Computed values

SrYPd₂In₄ intermetallic [Amm2, orthorhombic]
functional: r²SCAN
reflectance dip wavelength: 390 nm
R_min at the reflectivity dip: 51 %

La₃Ru₂Cu₂Ge₄ (lanthanum ruthenium copper germanide) [Immm, orthorhombic]
functional: r²SCAN
reflectance dip wavelength: 420 nm
R_min at the reflectivity dip: 40 %

YHfN₂ (yttrium hafnium nitride) [R3̄m, rhombohedral]
functional: r²SCAN
reflectance dip wavelength: 460 nm
R_min at the reflectivity dip: 1 %

Sc₂AgZn₆ intermetallic [P6/mmm, hexagonal]
functional: r²SCAN
reflectance dip wavelength: 500 nm
R_min at the reflectivity dip: 44 %

Ca2MgAgN [P4/mmm]
functional: r²SCAN
reflectance dip wavelength: 650 nm
R_min at the reflectivity dip: 15 %

anti-ThCr2Si2-type La₂BiO₂
functional: r²SCAN
reflectance dip wavelength: 580 nm
R_min at the reflectivity dip: 9 %

SrNi₆Sn₆ intermetallic [Immm, orthorhombic]
functional: r²SCAN
reflectance dip wavelength: 530 nm
R_min at the reflectivity dip: 47 %

NiAu₄Zn₃ intermetallic [P4/mmm, tetragonal]
functional: r²SCAN
reflectance dip wavelength: 400 nm
R_min at the reflectivity dip: 51 %